Crystal & Symmetry & Case & Method & Ionization energy [eV] \\
\hline
ZnP2 & Pna21 & (100) slab, 9.2 Å film & r2SCAN+D3(BJ) & 5.13 \\
Rb2PBr5 & I4mm & (100) surface, 11.6 Å film & HSE06 & 6.21 \\
Sr2Nb2O7 & C2/m & (110) slab, 5.6 Å film & r2SCAN+D3(BJ) & 6.74 \\
Ba2HgO2Br2 & C2/m & (010) slab, 6.4 Å film & HISS+SOC & 6.01 \\